Calculated properties

r²SCAN gives orthorhombic VNiPt (Pmmn) a free-carrier plasma frequency of 4.91 eV, a root-mean-square Fermi velocity of 4.14 ×10⁵ m/s, an electrical resistivity times electron MFP of 8.84 ×10⁻¹⁶ Ω m², a minimum unscreened plasma frequency of 1.94 eV, a ħω_p (max) of 6.70 eV and a ρλ along the most favorable axis of 4.90 ×10⁻¹⁶ Ω m². r2SCAN+rVV10 predicts that monoclinic Sc5Te6 (C2/m) has a free-carrier plasma frequency of 3.46 eV, a root-mean-square Fermi velocity of 4.64 ×10⁵ m/s, an electrical resistivity times electron MFP of 20.1 ×10⁻¹⁶ Ω m², a minimum unscreened plasma frequency of 3.20 eV, a ħω_p (max) of 3.80 eV and a ρλ along the most favorable axis of 16.8 ×10⁻¹⁶ Ω m². r²SCAN gives tetragonal CaTi2Bi2O (P4/mmm) a free-carrier plasma frequency of 1.59 eV, a root-mean-square Fermi velocity of 2.99 ×10⁵ m/s and an electrical resistivity times electron MFP of 62.7 ×10⁻¹⁶ Ω m². r²SCAN gives tetragonal Mg3In4Ga (I4/mmm) a free-carrier plasma frequency of 7.49 eV, a root-mean-square Fermi velocity of 11.6 ×10⁵ m/s, an electrical resistivity times electron MFP of 10.8 ×10⁻¹⁶ Ω m², a minimum unscreened plasma frequency of 6.08 eV, a ħω_p (max) of 8.10 eV and a ρλ along the most favorable axis of 9.45 ×10⁻¹⁶ Ω m². r²SCAN gives U2Co21B6 (Fm-3m) a free-carrier plasma frequency of 2.19 eV, a root-mean-square Fermi velocity of 1.50 ×10⁵ m/s, an electrical resistivity times electron MFP of 20.1 ×10⁻¹⁶ Ω m² and a transport spin polarization of 22 %. r²SCAN gives MgPt6Al5 (C2/m) a free-carrier plasma frequency of 6.54 eV, a root-mean-square Fermi velocity of 9.64 ×10⁵ m/s, an electrical resistivity times electron MFP of 12.0 ×10⁻¹⁶ Ω m², a minimum unscreened plasma frequency of 5.07 eV, a ħω_p (max) of 7.54 eV and a ρλ along the most favorable axis of 9.09 ×10⁻¹⁶ Ω m². r²SCAN predicts that tetragonal Y2AgZn4Ga3 (P-4m2) has a free-carrier plasma frequency of 5.04 eV, a root-mean-square Fermi velocity of 7.62 ×10⁵ m/s, an electrical resistivity times electron MFP of 15.8 ×10⁻¹⁶ Ω m², a minimum unscreened plasma frequency of 4.77 eV, a ħω_p (max) of 5.17 eV and a ρλ along the most favorable axis of 14.8 ×10⁻¹⁶ Ω m². r²SCAN predicts that tetragonal La2Ni3AuSi4 (P-4m2) has a free-carrier plasma frequency of 4.39 eV, a root-mean-square Fermi velocity of 5.31 ×10⁵ m/s, an electrical resistivity times electron MFP of 13.8 ×10⁻¹⁶ Ω m², a minimum unscreened plasma frequency of 3.12 eV, a ħω_p (max) of 4.90 eV and a ρλ along the most favorable axis of 11.2 ×10⁻¹⁶ Ω m². r²SCAN gives orthorhombic La3Cu2Au3 (Cmcm) a free-carrier plasma frequency of 2.95 eV, a root-mean-square Fermi velocity of 3.28 ×10⁵ m/s, an electrical resistivity times electron MFP of 20.0 ×10⁻¹⁶ Ω m², a minimum unscreened plasma frequency of 2.41 eV, a ħω_p (max) of 3.62 eV and a ρλ along the most favorable axis of 14.1 ×10⁻¹⁶ Ω m². r²SCAN predicts that Fe4RuAl5 (P4/mmm) has a free-carrier plasma frequency of 2.84 eV, a root-mean-square Fermi velocity of 3.38 ×10⁵ m/s, an electrical resistivity times electron MFP of 22.0 ×10⁻¹⁶ Ω m², a minimum unscreened plasma frequency of 2.77 eV, a ħω_p (max) of 2.88 eV and a ρλ along the most favorable axis of 20.3 ×10⁻¹⁶ Ω m². r²SCAN gives Ta6FeAs2 (P-62m) a free-carrier plasma frequency of 3.14 eV, a root-mean-square Fermi velocity of 3.16 ×10⁵ m/s, an electrical resistivity times electron MFP of 16.7 ×10⁻¹⁶ Ω m², a minimum unscreened plasma frequency of 2.93 eV, a ħω_p (max) of 3.51 eV and a ρλ along the most favorable axis of 14.0 ×10⁻¹⁶ Ω m². r²SCAN predicts that Rh2GeP (Pmc21) has a free-carrier plasma frequency of 3.67 eV, a root-mean-square Fermi velocity of 6.96 ×10⁵ m/s, an electrical resistivity times electron MFP of 25.7 ×10⁻¹⁶ Ω m², a minimum unscreened plasma frequency of 2.79 eV, a ħω_p (max) of 4.84 eV and a ρλ along the most favorable axis of 14.8 ×10⁻¹⁶ Ω m². r²SCAN predicts that tetragonal HfZrGe2Sb2 (P4mm) has a free-carrier plasma frequency of 4.54 eV, a root-mean-square Fermi velocity of 7.30 ×10⁵ m/s, an electrical resistivity times electron MFP of 18.4 ×10⁻¹⁶ Ω m², a minimum unscreened plasma frequency of 2.48 eV, a ħω_p (max) of 5.28 eV and a ρλ along the most favorable axis of 13.8 ×10⁻¹⁶ Ω m². r²SCAN gives tetragonal iron diantimonide (I4/mcm) a free-carrier plasma frequency of 5.16 eV, a root-mean-square Fermi velocity of 6.75 ×10⁵ m/s, an electrical resistivity times electron MFP of 14.3 ×10⁻¹⁶ Ω m², a minimum unscreened plasma frequency of 4.92 eV, a ħω_p (max) of 5.61 eV and a ρλ along the most favorable axis of 12.8 ×10⁻¹⁶ Ω m². r²SCAN predicts that monoclinic Y3Pt2Ga4 (C2/m) has a free-carrier plasma frequency of 2.98 eV, a root-mean-square Fermi velocity of 4.96 ×10⁵ m/s, an electrical resistivity times electron MFP of 30.4 ×10⁻¹⁶ Ω m², a minimum unscreened plasma frequency of 2.15 eV, a ħω_p (max) of 3.81 eV and a ρλ along the most favorable axis of 20.5 ×10⁻¹⁶ Ω m². r²SCAN predicts that hexagonal CaCu3Zn2 (P6/mmm) has a free-carrier plasma frequency of 6.91 eV, a root-mean-square Fermi velocity of 9.02 ×10⁵ m/s, an electrical resistivity times electron MFP of 9.84 ×10⁻¹⁶ Ω m², a minimum unscreened plasma frequency of 5.95 eV, a ħω_p (max) of 8.50 eV and a ρλ along the most favorable axis of 6.90 ×10⁻¹⁶ Ω m². r²SCAN predicts that monoclinic CuAgAu (C2/m) has a free-carrier plasma frequency of 7.44 eV, a root-mean-square Fermi velocity of 11.3 ×10⁵ m/s, an electrical resistivity times electron MFP of 10.4 ×10⁻¹⁶ Ω m², a minimum unscreened plasma frequency of 7.05 eV, a ħω_p (max) of 7.95 eV and a ρλ along the most favorable axis of 9.46 ×10⁻¹⁶ Ω m². r²SCAN predicts that monoclinic Sr2Mn2P2N (C2/m) has a free-carrier plasma frequency of 2.11 eV, a root-mean-square Fermi velocity of 3.95 ×10⁵ m/s, an electrical resistivity times electron MFP of 43.9 ×10⁻¹⁶ Ω m², a minimum unscreened plasma frequency of 0.31 eV, a ħω_p (max) of 3.60 eV and a ρλ along the most favorable axis of 15.1 ×10⁻¹⁶ Ω m². r²SCAN gives monoclinic Sr3PdCu (P21/m) a free-carrier plasma frequency of 3.16 eV, a root-mean-square Fermi velocity of 4.62 ×10⁵ m/s, an electrical resistivity times electron MFP of 24.2 ×10⁻¹⁶ Ω m², a minimum unscreened plasma frequency of 2.83 eV, a ħω_p (max) of 3.45 eV and a ρλ along the most favorable axis of 21.6 ×10⁻¹⁶ Ω m². r²SCAN gives orthorhombic Sc4In3Sn (Pmma) a free-carrier plasma frequency of 3.05 eV, a root-mean-square Fermi velocity of 3.52 ×10⁵ m/s, an electrical resistivity times electron MFP of 21.4 ×10⁻¹⁶ Ω m², a minimum unscreened plasma frequency of 2.62 eV, a ħω_p (max) of 3.43 eV and a ρλ along the most favorable axis of 18.9 ×10⁻¹⁶ Ω m². r²SCAN gives monoclinic Sc4In5Ga2 (P2/m) a free-carrier plasma frequency of 2.91 eV, a root-mean-square Fermi velocity of 3.66 ×10⁵ m/s, an electrical resistivity times electron MFP of 24.1 ×10⁻¹⁶ Ω m², a minimum unscreened plasma frequency of 1.98 eV, a ħω_p (max) of 3.94 eV and a ρλ along the most favorable axis of 16.1 ×10⁻¹⁶ Ω m². r2SCAN+rVV10 gives tetragonal ZrInBi2 (P4/mmm) a free-carrier plasma frequency of 6.19 eV, a root-mean-square Fermi velocity of 9.57 ×10⁵ m/s, an electrical resistivity times electron MFP of 12.9 ×10⁻¹⁶ Ω m², a minimum unscreened plasma frequency of 5.36 eV, a ħω_p (max) of 7.59 eV and a ρλ along the most favorable axis of 8.62 ×10⁻¹⁶ Ω m². r2SCAN+U predicts that monoclinic U2Am3O10 (C2/m) has a free-carrier plasma frequency of 1.02 eV, a root-mean-square Fermi velocity of 1.08 ×10⁵ m/s, an electrical resistivity times electron MFP of 55.9 ×10⁻¹⁶ Ω m², a minimum unscreened plasma frequency of 0.69 eV, a ħω_p (max) of 1.36 eV and a ρλ along the most favorable axis of 35.7 ×10⁻¹⁶ Ω m². r²SCAN predicts that tetragonal TiPt4Zn2Ga (P4/mmm) has a free-carrier plasma frequency of 5.23 eV, a root-mean-square Fermi velocity of 6.98 ×10⁵ m/s, an electrical resistivity times electron MFP of 12.9 ×10⁻¹⁶ Ω m², a minimum unscreened plasma frequency of 1.34 eV, a ħω_p (max) of 6.33 eV and a ρλ along the most favorable axis of 8.78 ×10⁻¹⁶ Ω m².